Computed values

Task: estimate the transition-state theory on rev-vdW-DF2//r²SCAN+rVV10 result for HfCl4 adsorbed on a full inhibitor layer of trimethoxy(propyl)silane (bound by Si(nPr)(OMe)3 + H* → SiC5H13O2* + CH4O; 2.8 per nm²) on amorphous SiO2 with 4.1 OH per nm² (1.45 nm² cell, gas at 10 Pa) (remark: not checked against measurements; one patch of a glass that a learned potential made; the slab has a lower form; with estimated vibrations).
Answer: log10(θ) at adsorption-desorption equilibrium for the intact molecule, 250 °C, reactions ignored -7.3

Q: What does LAK on r²SCAN geometries give for an O atom (bonded to 1 In, 1 Ga and 1 Zn at 1.86 to 2.18 Å) in amorphous In-Ga-Zn-O (In:Ga:Zn = 2:1:1) (pristine, quenched model 1) (remark: such values missed their lab check; a learned potential made the glass)?
A: The ¹⁷O QCC (C_Q) is 4.36 MHz.

Task: estimate the DD-RSH-CAM result for a silicon atom occupying an oxygen lattice site in baddeleyite (ZrO₂) (Wyckoff position 4e, coordinated by 3 Zr and 1 O at an average distance of 2.21 Å).
Answer: r_min(Si–Zr), charge state q = -4 2.44 Å and Si off-site displacement, q = -4 1.27 Å

Q: What does ωB97M-V/SMD//B3LYP-D4 give for the aqueous reaction in which the HO₂⁻ anion oxidizes the indium–arsenic bond of the InAs model cluster In(OH)₂(H₂O)-AsH₂ (3 more waters included explicitly, 1 mol dm⁻³ etchant, oxidation proceeds stepwise) (remark: this method missed its lab check; probably too high, as this functional overestimates saddles with a long O-O bond; includes the metal's uptake of water; the metal may hold too few waters)?
A: The Gibbs energy of the first transition state relative to the separated reactants (As-O forms and O-O breaks, 25 °C) is 78.6 kJ/mol.